Calculated properties

We ran PBEsol on HSE06 geometries on Vac_B–S_N in c-BN (charge -1, spin 1/2, about C3v symmetry, nucleus: B with 3 N at 1.54 to 1.57 Å and 1 S at 1.84 Å, 1.84 Å from the atom with the most spin, mean of 3 alike) and found that its isotropic component of the boron-11 hyperfine interaction is 0.85 MHz, its dipolar hyperfine coupling T of ¹¹B (A∥ = a_iso + 2T) is 1.51 MHz, its ¹¹B quadrupolar coupling constant CQ is -0.28 MHz and its net spin within the atom's Voronoi cell is 0.018 electrons.
When the reaction Hf(cyclo[C(CH2)CHCHCHCH])(CH3O)(MeCp)(CH3)* → Hf(CH3O)(MeCp)(CH3)* + cyclo[C(CH2)CHCHCHCH]* on Hf/N-terminated HfN(100) is calculated with RPBE//rev-vdW-DF2 (remark: an adsorbate's ring lies on the surface, and has nearly left its metal; the saddle has no imaginary mode on a rigid slab), the reaction barrier measured from the adsorbed reactant is 0.28 eV.